Simulation summary

Calculations on Ti at the Al(111)/Ti-terminated TiN(111) coincidence interface (solute in place of Al, 3.6 Å away from the interface plane, areal density one solute per 0.90 nm², 13:12 cell matching, rotation angle 16.1°, TiN in-plane strains of -1.7% and -1.7%) with DFT-r2SCAN (remark: not checked against measurements; an idealized interface, with no sites tried inside the TiN; may depend on the cell's size) yield a ΔE_seg (bulk Al substitutional reference, negative = exothermic segregation) of 0.30 eV. With DFT-r2SCAN, we obtain for Pb-doped Σ9 (221)[1-10] symmetric tilt grain boundary of fcc Al (1 solute atom per 0.96 nm²) (remark: this method missed its lab check) a solute segregation energy to the lowest-energy site from a substitutional site in bulk Al (negative if bound) of -0.76 eV.